With r2SCAN+rVV10, we obtain for monoclinic ordered Hg0.5Cd0.5ReO4 in #12 an avg. Bader vol. (Hg) of 43.0 Å³, an avg. Bader vol. (Cd) of 14.1 Å³, an avg. Bader vol. (Re) of 11.9 Å³ and an avg. Bader vol. (O) of 17.2 Å³.